crystal; symmetry; system; method; result
LiK5Sb2; P6_3/mmc, No. 194; gap: HSE06, wavelength: 589, thickness: 50; r2SCAN; calculated EP at the smallest direct gap 0.00 eV
TiNaON; Pmmn, No. 59; gap: HSE06, wavelength: 589, thickness: 500; r2SCAN; calculated EP at the smallest direct gap 2.08 eV
HgCd3Se4; C2/m; gap: HSE06, wavelength: 589, thickness: 500; r²SCAN+rVV10; calculated EP at the smallest direct gap 3.80 eV
Al2Sr3O5Te; P2_13, No. 198; -; r2SCAN; calculated EP at the smallest direct gap 0.00 eV
Cd4P2Se; P42/nmc; gap: HSE06, wavelength: 589, thickness: 500; r2SCAN; calculated EP at the smallest direct gap 3.10 eV
Na4SbH; Cmc2_1, No. 36; -; r2SCAN; "calculated EP at the smallest direct gap 1.61 eV; calculated absorption onset relative to the band gap 0.33 eV"
LiMg2TcN4; Pna21; -; r2SCAN; calculated EP at the smallest direct gap 0.30 eV
Ba3Si2O4Te3; R3m, No. 160; -; r2SCAN; calculated EP at the smallest direct gap 0.00 eV
BaCdSbH; Pmn21; -; r2SCAN; "calculated EP at the smallest direct gap 4.43 eV; calculated absorption onset relative to the band gap 0.32 eV"
Ti12Hg7Sr5O36; Imm2, No. 44; -; r2SCAN; calculated EP at the smallest direct gap 0.05 eV
NbTiSbO6; C2, No. 5; gap: G0W0, wavelength: 589, thickness: 500; r2SCAN; calculated EP at the smallest direct gap 0.47 eV
B3AsSe6; Pa-3; gap: HSE06, wavelength: 589, thickness: 500; r2SCAN; calculated EP at the smallest direct gap 0.00 eV
ZrHg3Se2Cl6; P2_1/c, No. 14; -; r²SCAN+rVV10; calculated EP at the smallest direct gap 0.32 eV
Li2NaH3; Immm, No. 71; gap: HSE06, wavelength: 589, thickness: 500; r2SCAN; calculated EP at the smallest direct gap 2.75 eV
Rb2Hg3Sn2F12; C2/m; -; r²SCAN+rVV10; calculated EP at the smallest direct gap 2.65 eV
K2TeI2Cl4; Pnnm, No. 58; -; r²SCAN+rVV10; calculated EP at the smallest direct gap 5.15 eV